Calculated properties

At the GGA-PBEsol level, NbWTa$_{2}$C$_{2}$ in Pm shows a density of states within about 0.2 eV of the Fermi energy of 0.355 states/eV per atom, a Voigt–Reuss–Hill shear modulus of 151.2 GPa, a Young's modulus (Voigt–Reuss–Hill average) of 383.5 GPa, a direction-averaged Drude plasma frequency of 4.639 eV, a directionally averaged resistivity–mean free path product of 13.34 10⁻¹⁶ Ω m² and a VRH Poisson's ratio of 0.268.

At the GGA-PBEsol level, PtIr$_{3}$Ge$_{4}$ in P4/mmm shows a density of states within about 0.2 eV of the Fermi energy of 0.664 states/eV per atom.